First-principles data

GGA-PBE gives the (11-20) face of lithium hexafluorohafnate (Li2HfF6) in P-31m (7.5 Å thick layer) a mean nearest-neighbor separation of 1.898 Å, a separation of the film's two opposite outermost atomic planes of 7.005 Å and a shortest interatomic distance of 1.705 Å.
GGA-PBE gives tetragonal indium monotelluride(100) (4.3 Å thick layer) a mean nearest-neighbor separation of 3.034 Å, a separation of the film's two opposite outermost atomic planes of 2.971 Å and a shortest interatomic distance of 2.863 Å.
GGA-PBEsol predicts that LiBGeO4(100) in I-4 (6.8 Å thick layer) has a mean nearest-neighbor separation of 1.601 Å, a separation of the film's two opposite outermost atomic planes of 5.233 Å and a shortest interatomic distance of 1.352 Å.
LDA gives InGa2SbAs2(11-20) in P3m1 (4.2 Å thick layer) a mean nearest-neighbor separation of 2.453 Å, a separation of the film's two opposite outermost atomic planes of 2.826 Å and a shortest interatomic distance of 2.377 Å.
GGA-PBE gives anti-CdI2-type dititanium oxide(10-10) in P-3m1 (10.3 Å thick layer) a mean nearest-neighbor separation of 2.081 Å, a separation of the film's two opposite outermost atomic planes of 9.023 Å and a shortest interatomic distance of 2.003 Å.
GGA-PBEsol gives pyrite-type palladium diantimonide(001) (6.5 Å thick layer) a mean nearest-neighbor separation of 2.562 Å, a separation of the film's two opposite outermost atomic planes of 4.373 Å and a shortest interatomic distance of 2.557 Å.
PBE+D3(BJ) gives a 2D form of zirconium monobromide (ZrBr) in R-3m (2 layers thick) a mean nearest-neighbor separation of 2.765 Å, a z_max − z_min of the atomic positions of 15.47 Å and a mean layer spacing of 9.346 Å.
GGA-PBE gives a (110)-oriented slab of Ca2SrPBi (ca. 9 Å thick, in the ordered crystal's own setting, outermost Bi sites occupied by Sb) a mean nearest-neighbor separation of 2.920 Å, a z_max − z_min of the atomic positions of 6.168 Å and a nearest-neighbor distance between a substituted site and the rest of the film of 3.390 Å.
GGA-PBE gives the (001) face of silver (Ag) (12.4 Å thick layer) a mean nearest-neighbor separation of 2.914 Å, a separation of the film's two opposite outermost atomic planes of 10.28 Å and a shortest interatomic distance of 2.905 Å.
GGA-PBE gives NbTiO4(100) in Cmmm (13.4 Å thick layer) a mean nearest-neighbor separation of 1.920 Å, a separation of the film's two opposite outermost atomic planes of 12.92 Å and a shortest interatomic distance of 1.822 Å.
GGA-PBEsol gives CeNiAs(11-20) in P63/mmc (8.1 Å thick layer) a mean nearest-neighbor separation of 2.496 Å, a separation of the film's two opposite outermost atomic planes of 6.373 Å and a shortest interatomic distance of 2.305 Å.
GGA-PBE gives WVO4(100) in Cmmm (13.3 Å thick layer) a mean nearest-neighbor separation of 1.903 Å, a separation of the film's two opposite outermost atomic planes of 12.80 Å and a shortest interatomic distance of 1.766 Å.
GGA-PBEsol gives Pb3Cd2SeTe4(11-20) in R-3m (6.6 Å thick layer) a mean nearest-neighbor separation of 2.855 Å, a separation of the film's two opposite outermost atomic planes of 4.590 Å and a shortest interatomic distance of 2.731 Å.
GGA-PBE gives BeNi3Al2(010) in Cmmm (6.0 Å thick layer) a mean nearest-neighbor separation of 2.344 Å, a separation of the film's two opposite outermost atomic planes of 4.176 Å and a shortest interatomic distance of 2.232 Å.
GGA-PBEsol predicts that GaAlNAs(11-20) in P3m1 (7.0 Å thick layer) has a mean nearest-neighbor separation of 2.011 Å, a separation of the film's two opposite outermost atomic planes of 6.680 Å and a shortest interatomic distance of 1.833 Å.
GGA-PBEsol gives TlAlSSe(11-20) in R3m (7.3 Å thick layer) a mean nearest-neighbor separation of 2.519 Å, a separation of the film's two opposite outermost atomic planes of 6.962 Å and a shortest interatomic distance of 2.273 Å.